Q: What does BLYP give for intermetallic TaNb<sub>2</sub>W<sub>4</sub>Mo (space group R-3m)?
A: The average DOS within approximately ±0.2 eV of the Fermi level is 0.509 states/eV per atom.